Computed values

Substitutional scandium in fcc Ir was studied in PBEsol (remark: this method missed its lab check), where its isotropic principal value of the elastic dipole (positive if it expands the crystal) equals 6.5 eV.
Substitutional tin in Al in Fm-3m was studied in PBEsol (remark: this method missed its lab check), where its isotropic principal value of the elastic dipole (positive if it expands the crystal) equals 5.7 eV.
Substitutional nitrogen in diamond-cubic Ge in Fd-3m (in its lowest form at each charge) was studied in HSE06, where its isotropic principal value of the elastic dipole (positive if it expands the crystal) (charge +1, Fermi level at the valence band top) equals -11.4 eV.
Within PBEsol, a ruthenium dopant on a nickel site in CaF2-type NiSi2 (remark: not checked against measurements) is found to have an isotropic principal value of the elastic dipole (positive if it expands the crystal) of 3.1 eV.
A vanadium dopant on a ruthenium site in CsCl-type RuAl was studied in RPBE (remark: not checked against measurements), where its isotropic principal value of the elastic dipole (positive if it expands the crystal) equals 2.8 eV.
Within PBEsol, substitutional rhodium in fcc Ag (remark: this method missed its lab check) is found to have an isotropic principal value of the elastic dipole (positive if it expands the crystal) of -2.8 eV.
A zinc dopant on a magnesium site in MgO in Fm-3m (in its lowest form at each charge) was studied in r²SCAN (remark: not checked against measurements), where its isotropic principal value of the elastic dipole (positive if it expands the crystal) (charge 0) equals 0.9 eV.
Be on Si's site in diamond cubic Si in Fd-3m (in its lowest form at each charge) was studied in HSE06, where its isotropic principal value of the elastic dipole (positive if it expands the crystal) (charge -2, Fermi level at the valence band top) equals -4.6 eV.